We ran r²SCAN+rVV10 on the etch step (*Ge)2(*GeI)GeI + H2O(g) → (*Ge)2(*GeI)Ge(OH) + HI(g) (H2O replacing I) on Ge(100)-(2×1):I with one I per dimer atom (A_cell = 1.28 nm²) (remark: so low a frequency is only rough) and found that its lower bound on the transition state's imaginary frequency is 59 cm-1.